Crystal; Space group; Case; Theory; Remark; Result
Ag at the Σ7 (111) twist grain boundary in fcc Cu; -; substitutional solute on the Cu site, 0.86 atoms nm⁻²; LAK + Landauer transport; "the same calculation in r2SCAN missed its lab check on pure metals' clean boundaries; the solute changed the boundary's structure; may not be converged"; "solute-induced increase in specific grain boundary resistance 0.002 fΩ m²; specific resistance 0.106 fΩ m²; electron reflection coefficient R (mean) 10.6 %; Landauer conductance per unit area 0.9975 ×10¹⁵ S/m²"
monoclinic HfO2; P21/c, No. 14; Nb at the Hf position, net spin moment: 1 μB for charge 0, 2 μB for charge -1; r2SCAN; such values missed their lab check; "energy released on relaxing charge state 0 from the equilibrium geometry of charge state -1 to its own 0.83 eV; Huang–Rhys factor in charge state 0, starting from the geometry of charge state -1 15; effective vibrational energy ħΩ of the charge 0 state along the 0/-1 configuration coordinate 48 meV; energy released on relaxing charge state -1 from the equilibrium geometry of charge state 0 to its own 0.77 eV; Huang–Rhys factor in charge state -1, starting from the geometry of charge state 0 14; effective vibrational energy ħΩ of the charge -1 state along the 0/-1 configuration coordinate 46 meV"
hexagonal NTa; P-6m2, No. 187; WC-type phase, stretched in the [0001] direction under uniaxial stress conditions; RPBE; "the same calculation in r2SCAN missed its lab check; in r2SCAN an instability sets in before the peak"; theoretical tensile strength, taken at the first true-stress peak 104.8 GPa
H_i near the HfO2/SiO2/Si0.75Ge0.25(001) interface (Si0.75Ge0.25 strained to Si); -; defect 0.4 Å deep in Si0.75Ge0.25 from interface 4, bottom (001) face adjoining SiO2, attached to 2 Si when its charge is +1 and 1 Si when it is -1; HISS; "one site in one model; its depth differs with its charge; the same calculation in HSE06 missed its lab check"; trap energy E_T − E_V for the +1/-1 transition, with respect to the Si0.75Ge0.25 valence band 0.12 eV
ZrO2:(Al,Ta) in the polar Pca2₁ phase, on 3.12% and 3.12% of cation sites respectively; -; fully relaxed, one Zr30AlTaO64 SQS, lowest unconstrained polarization switching pathway found for 32 f.u.; LDA; not checked against measurements; activation barrier for ferroelectric switching 20.4 meV per formula unit
non-crystalline Ga-Zn oxide of metal composition Ga:Zn = 1:2; -; "O atom (bonded to 1 Ga and 3 Zn; to 1 Ga and 2 Zn without the defect; 3.31 Å from the defect) at an O vacancy holding two H (charge 0; as two H on metals; the missing O was bonded to 2 Ga and 1 Zn; nearest metals Ga at 1.8 Å, Zn at 2.0 Å, Zn at 2.5 Å, Zn at 2.6 Å and Zn at 3.5 Å)"; HSE06 on r²SCAN geometries; "such values missed their lab check; a learned potential made the glass; includes a lasting rearrangement of the glass"; ¹⁷O quadrupole coupling C_Q (eQV_zz/h) 4.38 MHz
Cl2 on the 2×1 reconstructed Si(100) surface terminated by one F per dimer atom; -; adsorbed as the whole molecule, 0.85 per square nanometre; RPBE-D3//r²SCAN+rVV10; "not checked against measurements; at best metastable, as a reacted form is lower in r2SCAN+rVV10"; binding energy to the surface (negative if bound) -0.14 eV
clean (110) surface of tungsten; -; "reaction Si(nBu)(OH)3 → C4H11O3Si* + H* (by O-H scission; Si(nBu)(OH)3 = butyltrihydroxysilane), 10 Pa gas pressure, 1.13 nm² cell"; transition-state theory on rev-vdW-DF2//r²SCAN+rVV10; "this method missed its lab check on sticking probabilities; the adsorbed molecule has a nearly broken bond; with estimated vibrations"; "Arrhenius activation energy E_a with the adsorbed state as initial state, T = 250 °C 0.53 eV; log10 of the surface reaction rate constant relative to the adsorbed state, k in s⁻¹, T = 250 °C 8.3"
gas-phase ligand-exchange reaction ZrF4 + Si2H6 → ZrHF3 + SiH3SiH2F; -; -; PW6B95-D3(BJ)//ωB97X-D3(BJ); "not checked against measurements; the saddle lies below the separated products"; enthalpy of the singlet transition state relative to the separated reactants at 298 K 84.8 kJ/mol
Ge(100)-2×1 saturated with one OH and one H per dimer (OH groups aligned on one side of the row); -; band of the O-H stretch of OH bonded to Ge (3 modes per cell) at the reacting site before the step O-H* + MoO2Cl2 → O-MoO2Cl* + HCl, lateral cell size 1.3 nm²; rev-vdW-DF2; not checked against measurements; infrared intensity per cell for polarization perpendicular to the surface 47 km/mol
0.25 ML O(hcp)/Ru(0001)-(2×2); -; "surface O atom (bonded to Ru, and to Al of the adsorbate; 0.8 Å above the adsorbate-free surface's top heavy atom) beside reacted AlH3(NMe3) (split into C3H11AlN (on O and Ru) and H (on Ru)), areal coverage of 0.99 per square nanometer"; r²SCAN on r²SCAN+rVV10 geometries; other products may be lower; "ground-state Bader charge of O -1.27 e; O Bader charge (core-hole state, incl. hole charge) -0.84 e"
bcc Fe; Im-3m; Si on Fe's site; RPBE; this method missed its lab check; "defect relaxation volume 1.6 Å3; strain derivative of the formation energy under tensile biaxial strain in the (110) plane -19 meV/%; dE_f/dε (uniaxial stress ∥ [100], tensile ε > 0) -5 meV/%"
cubic GaP; -; missing P atom, charge +1, atom: Ga with 3 P at 2.31 Å, 2.7 Å from the defect; PBEsol ΔSCF on r²SCAN geometries; such values missed their lab check, which had only other elements; Ga 2p BE shift vs. pristine crystal 0.62 eV
a-InGaZnO4; -; "Zn atom (bonded to 4 O; to 5 O without the defect; 2.44 Å from the defect) at an O vacancy holding one H (charge +1; as H on metal; the missing O was bonded to 1 In, 1 Ga and 2 Zn; nearest metals Ga at 1.9 Å, Zn at 2.3 Å, Zn at 2.4 Å, In at 2.5 Å and Zn at 3.2 Å)"; LAK on r²SCAN geometries; "such values missed their lab check; a learned potential made the glass"; ⁶⁷Zn C_Q -31.4 MHz
free pair of neutral barium and gold atoms; -; lowest electronic state located, positive if the negative end points away from Au; scalar-relativistic r²SCAN; -; "permanent dipole moment (PDM) at R = 1.5 Å -7.30 D; permanent dipole moment (PDM) at R = 1.6 Å -7.54 D; permanent dipole moment (PDM) at R = 1.8 Å -7.91 D; permanent dipole moment (PDM) at R = 2 Å -0.55 D; permanent dipole moment (PDM) at R = 2.2 Å -0.99 D; permanent dipole moment (PDM) at R = 2.4 Å -1.63 D"
TiC/o-Hf0.5Zr0.5O2/TiC stack in short circuit ((001)-oriented Pca2_1 film, C-terminated (111) electrodes); -; 8 cation planes thick, ordered alloy, rock-salt TiC strained to fit the film, single domain, polarization counted from cubic fluorite, at the interface that the polarization points away from; r²SCAN+rVV10; "not checked against measurements; an electrode reconstructed; an interface reacted"; "film–electrode spacing, measured from the outermost cations to the first electrode plane 1.64 Å; vertical buckling in the electrode's terminating layer at the interface 0.49 Å; areal charge density σ of the nearer electrode half from Bader analysis 2.59 e/nm²; average Bader charge of the film's outermost O atoms -1.26 e; furthest extent of the film's oxygen beyond its last cation layer towards the electrode 2.05 Å"